First-principles data

S₆Sn₅ (1 1 0) (C2/m) (top layer S, then Sn and S) was studied in r2SCAN+rVV10, where its work function Φ equals 4.60 eV.